## cyclo[C(CH₂CH₃)(O)CHCHCHCHCH]_ad + O_ad → cyclo[C(CH₂CH₃)(O)CCHCHCHCH]_ad + OH_ad on the (321) surface of Mo
RPBE//rev-vdW-DF2 results
remark: not checked against measurements
reaction energy E_rxn, non-interacting separate adsorbates: 0.73 eV

## CH₂OH* → CHOH* + H* on Ru(101̄5)
r2SCAN+rVV10//rev-vdW-DF2 results
remark: not checked against measurements
reaction energy E_rxn, non-interacting separate adsorbates: -0.16 eV

## CH₃N(C)CH₂* → CH₃N(C)CH* + H* on Co(0001)
RPBE//rev-vdW-DF2 results
remark: not checked against measurements
reaction energy E_rxn, non-interacting separate adsorbates: 0.12 eV

## amorphous SiO₂ surface with an OH density of 4.1 nm⁻², reaction Mo(cht)(CO)3 → Mo(cht)(CO)2* + CO (Mo(cht)(CO)3 = tricarbonyl(cycloheptatriene)molybdenum) at a full inhibitor layer of bis(dimethylamino)dimethylsilane (bound by SiMe2(NMe2)2 + H* → SiC4H12N* + C2H7N; 2.1 per nm²), 1.45 nm² cell
r2SCAN+rVV10 results
remark: not checked against measurements; one patch of a glass that a learned potential made; other bonds change too; the slab has a lower form
reaction energy from the separated reactants to the adsorbed products: 0.95 eV
energy of the separated products relative to the separated reactants: 1.08 eV

## NH₃* + O* → NH₂* + OH* step on the (110) surface of CoAl with mixed Al/Co termination
rev-vdW-DF2 results
remark: not checked against measurements
reaction energy E_rxn, non-interacting separate adsorbates: 0.23 eV

## reaction of adsorbed Ti(NH₃)Br to give adsorbed Ti(HBr)(NH₂) on a slab of TiN(100) terminated by N/Ti
rev-vdW-DF2 results
remark: this method puts whole depositions too far uphill
reaction energy E_rxn, non-interacting separate adsorbates: 1.47 eV

## the reaction HCHO* → HCO* + H* on Mo/N-terminated β-Mo2N(001)
r2SCAN+rVV10//rev-vdW-DF2 results
remark: not checked against measurements
reaction energy E_rxn, non-interacting separate adsorbates: -0.04 eV

## cyclo[CH(SiH₃)CHCHCHCH](ad) → C5H5(ad) + SiH₃(ad) step on the Si termination of hexagonal MoSi₂(101̄1)
rev-vdW-DF2 results
remark: not checked against measurements
reaction energy E_rxn, non-interacting separate adsorbates: -0.23 eV

## reaction Ta(CH₃O)₂* + H* → Ta(CH₃O)* + CH₃OH* on Si-terminated TaSi₂(101̄2)
RPBE//rev-vdW-DF2 results
remark: this method puts whole depositions too far uphill
reaction energy E_rxn, non-interacting separate adsorbates: 0.76 eV

## H-covered Ge(001)-2×1 doped with a single Sb atom at the first atom's dimer-partner site, reaction H* + H* → H2(g) (recombinative desorption) at neighbouring atoms of two dimers in one row (Ge-H and Ge-H), no H on Sb, 2.56 nm² cell
RPBE//r2SCAN+rVV10 results
remark: not checked against measurements
energy change of reaction, final state = separated products: 1.01 eV
reaction energy to the adsorbed products, before desorption: 1.04 eV
desorption energy of the volatile product: -0.03 eV

## hydroxylated monoclinic ZrO2(-111), with 4.5 bridging OH per nm², reaction aniline → NHPh* + H* (by N-H scission), 1.33 nm² cell
HSE06-D3(BJ)//r2SCAN+rVV10 results
remark: not checked against measurements
reaction energy from the separated reactants to the adsorbed products: -0.98 eV

## the reaction Al(CH3CH(CH2)CH3)F2* → Al(CH3CH(CH2)CH3)F* + F* on Al-terminated RuAl(100)
optB88-vdW//rev-vdW-DF2 results
remark: this method puts whole depositions too far uphill
reaction energy E_rxn, non-interacting separate adsorbates: 0.82 eV